[RPBE on r²SCAN geometries] substitutional In on the Ta site in amorphous Ni50Ta50, mean across local environments, one per site (remark: not checked against measurements; a learned potential made the glass; only 2 sites gave a value; sites were chosen for an easy hop of the host's atom): binding energy to a neighbouring Ta vacancy (positive if they attract) = 0.58 eV, barrier to hop into a neighbouring Ta vacancy = 0.09 eV
[r²SCAN] substitutional Zn on the Ta site in amorphous Ta4N5, mean across local environments, one per site (remark: not checked against measurements; a learned potential made the glass; only 1 site gave a value; sites were chosen for an easy hop of the host's atom): binding energy to a neighbouring Ta vacancy (positive if they attract) = -0.49 eV
[r²SCAN] Ge on Ta's site in amorphous Ta4N, mean over sites (remark: not checked against measurements; a learned potential made the glass; some hops don't start from their lowest state; some hops differ from the host atom's; sites were chosen for an easy hop of the host's atom): binding energy to a neighbouring Ta vacancy (positive if they attract) = 0.09 eV
[PBEsol on r²SCAN geometries] substitutional Si on the Ta site in amorphous TaN, mean across local environments, one per site (remark: not checked against measurements; a learned potential made the glass; only 2 sites gave a value; sites were chosen for an easy hop of the host's atom): binding energy to a neighbouring Ta vacancy (positive if they attract) = 0.32 eV, activation energy of the vacancy hop relative to Ta's own (barrier difference less binding) = -1.44 eV
[RPBE on r²SCAN geometries] La on Ta's site in amorphous Ta39Al14N47, mean over sites (remark: not checked against measurements; a learned potential made the glass; only 2 sites gave a value; sites were chosen for an easy hop of the host's atom): binding energy to a neighbouring Ta vacancy (positive if they attract) = 0.48 eV, activation energy of the vacancy hop relative to Ta's own (barrier difference less binding) = -0.78 eV
[RPBE on r²SCAN geometries] substitutional Y on the Ta site in amorphous Ta2N, mean across local environments, one per site (remark: not checked against measurements; a learned potential made the glass; only 1 site gave a value; sites were chosen for an easy hop of the host's atom): binding energy to a neighbouring Ta vacancy (positive if they attract) = 0.89 eV